Computed values

Task: estimate the r²SCAN+rVV10 result for Na2Si9P2 [P-4m2].
Answer: net spin moment 0.00 μB per atom

Q: What does r²SCAN give for Sr2(SeO4)2·H2O [P3121]?
A: The net spin moment is 0.00 μB per atom.

Q: What does r²SCAN give for MgSrSi4O10 [P4/ncc]?
A: The net spin moment is 0.00 μB per atom.

Q: What does r²SCAN give for Zr2LiN3 [R3m]?
A: The net spin moment is 0.00 μB per atom.

Task: estimate the r²SCAN result for In5Pt3 [C2/m].
Answer: net spin moment 0.00 μB per atom

Q: What does PBEsol give for Zr6Sn2C [Fm-3m]?
A: The net spin moment is 0.00 μB per atom.

Task: estimate the r²SCAN result for Si2AsH4 [Fddd].
Answer: net spin moment 0.00 μB per atom

Q: What does HSE06 give for WPbO4 [P21/m]?
A: The net spin moment is 0.00 μB per atom.

Q: What does rev-vdW-DF2 give for MoNb6TiO20 [Pm]?
A: The net spin moment is 0.00 μB per atom.

Task: estimate the PBEsol result for Au4CuTa5 [Cmmm].
Answer: net spin moment 0.00 μB per atom

Q: What does r²SCAN give for Ba3PO2N2H [C2/c]?
A: The net spin moment is 0.00 μB per atom.

Q: What does HSE06+D3 give for Zn9O9HF [P21]?
A: The net spin moment is 0.00 μB per atom.

Task: estimate the r²SCAN result for TiScCN [R3m].
Answer: net spin moment 0.00 μB per atom

Task: estimate the r²SCAN+rVV10 result for Al2YCsSb2Te2 [P-3m1].
Answer: net spin moment 0.00 μB per atom

Q: What does r²SCAN give for Ga2SiO5 [C2/c]?
A: The net spin moment is 0.00 μB per atom.

Q: What does r²SCAN give for CuNb2 [Fmmm]?
A: The net spin moment is 0.00 μB per atom.

Task: estimate the r²SCAN result for Ti12Pt2Au4C9 [R-3m].
Answer: net spin moment 0.00 μB per atom

Q: What does r²SCAN give for Bi2Sn2Ca [R-3m]?
A: The net spin moment is 0.00 μB per atom.

Task: estimate the HSE06 result for WAcN3 [P41].
Answer: net spin moment 0.00 μB per atom

Task: estimate the r²SCAN result for SrB2S4 [P21/c].
Answer: net spin moment 0.00 μB per atom

Task: estimate the r²SCAN result for Al30MnGeO48 [P1] (remark: the magnetic order is undecided).
Answer: net spin moment 0.06 μB per atom

Q: What does HSE06 give for Zr3N2F6 [P-62m]?
A: The net spin moment is 0.00 μB per atom.

Q: What does r²SCAN give for GeO(SeO4) [C2/c]?
A: The net spin moment is 0.00 μB per atom.

Q: What does r²SCAN give for SnHf2O5 [P21/c]?
A: The net spin moment is 0.00 μB per atom.

Task: estimate the r²SCAN+rVV10 result for SnIrBa [P4/nmm].
Answer: net spin moment 0.00 μB per atom

Q: What does r²SCAN give for AlCu2S3 [Cc]?
A: The net spin moment is 0.00 μB per atom.

Task: estimate the r²SCAN result for HfY7N8 [Fm-3m].
Answer: net spin moment 0.00 μB per atom

Q: What does r²SCAN+rVV10 give for ZnKHTe [P21/m]?
A: The net spin moment is 0.00 μB per atom.

Task: estimate the r²SCAN result for Al2Sc2C3 [R-3m].
Answer: net spin moment 0.00 μB per atom

Q: What does r²SCAN give for ordered Na0.5Li0.5F [Pnma]?
A: The net spin moment is 0.00 μB per atom.

Task: estimate the r²SCAN+rVV10 result for ScLiSe2 [R-3m].
Answer: net spin moment 0.00 μB per atom

Task: estimate the r²SCAN result for Ti3N2 [Fddd].
Answer: net spin moment 0.00 μB per atom